Simulation summary

compound & system & theory & remark & EB(Ta 4f7/2) (EF = 0, calibrated to one experimental line) [eV] \\
\hline
clean, distorted cubic TaN(100) surface & surface Ta atom (bonded to 5 N, and to O of the adsorbate; 0.6 Å below the adsorbate-free surface's top heavy atom) beside intact adsorbed iPrOH, adsorption density 0.65 nm⁻² & RPBE ΔSCF on r2SCAN+rVV10 geometries & its lab check passed, but had no case like this; the thin slab distorts; the surface is metastable, as it has a lower form; the slab is probably too thin, so it may be 0.4 eV off; its calibration, in a metal, may not carry over & 23.80 \\